Cd1 P2 Sr2 in Ibam, no. 72 / PBE+D3 / average electron effective mass: 0.93 m_0
Hf2 K1 Sc1 Se6 in Amm2, no. 38 / GGA-PBE / formation energy from the elements: -1.21 eV per atom
Si1 Sn1 in I-4m2, no. 119 / GFN1-xTB (tight binding) / V/N: 18.9 Å³/atom
Be1 Cd1 P4 Si2 in I-4, no. 82, pressurized to 8 GPa / GGA-PBEsol / V/N: 17.3 Å³/atom